DFT results

Calculations on V_O with 2 added H near the a-HfO2/a-SiO2 interface (1.5 Å from interface 1 on the amorphous SiO2 side) with HSE06 hybrid DFT (remark: one site in one model; includes a wider rearrangement of the stack; not checked against measurements) yield an E_bind(2 H) referenced to free atoms, positive for binding, q = 0 for both initial and final states of 5.54 eV and an energy released on binding 2 free H atoms, for E_F = E_CBM of amorphous HfO2 of 5.00 eV. Calculations on an O vacancy with added 2 H near the interface of SiO2 on the polar faces of GaN (1.4 Å into the amorphous SiO2 from interface 2, the N face, (000-1), of GaN against SiO2) with HSE06 hybrid DFT (remark: one site in one model; not checked against measurements) yield an E_bind(2 H) referenced to free atoms, positive for binding, q = +1 for both initial and final states of 5.31 eV, an E_bind(2 H) referenced to free atoms, positive for binding, q = 0 for both initial and final states of 4.62 eV and a binding energy of 2 H atoms with respect to free atoms, positive for bound, Fermi level at the GaN conduction-band edge of 4.62 eV. Calculations on an O-vacancy–2H complex near the interface of an amorphous Al2O3 overlayer on monolayer WSe2 (1.7 Å from interface 1 on the amorphous Al2O3 side) with HSE06+D3(BJ) (remark: one site in one model; a lower structure may be missing; includes a wider rearrangement of the stack; not checked against measurements) yield an E_bind(2 H) referenced to free atoms, positive for binding, q = +2 for both initial and final states of 6.34 eV and a binding energy (positive if bound) relative to 2 free H atoms (Fermi level at the VBM of monolayer WSe2) of 6.34 eV. Calculations on an O vacancy with added 2 H near the interface of SiO2 on the polar faces of 4H-SiC (model 3) (0.8 Å into a-SiO2 from interface 1, SiO2/4H-SiC(0001) (Si face)) with HSE06 hybrid DFT (remark: one site in one model; the carrier is trapped on other atoms nearby; not checked against measurements) yield an E_bind(2 H) referenced to free atoms, positive for binding, q = -1 for both initial and final states of 4.93 eV.